First-principles data

At the r²SCAN level, the Σ7 (21-30)[0001] symmetric tilt grain boundary in hcp Re shows a minimum Re-Re distance of 2.49 angstrom.